compound & symmetry & case & theory & result \\
\hline
Au3NbTe4 & P-43m & - & r2SCAN+rVV10 & ρ 8.29 g/cc; E_compound − E_competing phases 1 meV atom⁻¹; cohesive energy per atom 3.77 eV per atom \\
orthorhombic CsGeHgK & Pbcm & - & r2SCAN+rVV10 & volume 36.0 Å³/atom \\
orthorhombic H3O3ScY2 & Imm2 & temperature: 300 & Boltzmann equation in r2SCAN & lattice thermal conductivity (κ_xx + κ_yy + κ_zz)/3 at 300 K in r2SCAN 12.6 W/(m·K); lattice contribution to the thermal conductivity along the least conducting axis at 300 K, calculated by solving the BTE with the r²SCAN functional 12.40 W/(m·K); κ_L,max/κ_L,min at 300 K (r2SCAN, BTE) 1.03; average relative linewidth ⟨Γ/ω⟩ at 300 K from the r2SCAN phonon Boltzmann equation 1.91 %; ratio of coherence conductivity κ_c to total lattice thermal conductivity κ_L at 300 K (BTE with the r2SCAN functional) 2.18 % \\
monoclinic CrS3Si & C2/m & - & r2SCAN+rVV10 & energy cost of exfoliation per unit area (ΔE_exf) 20.0 meV Å⁻² \\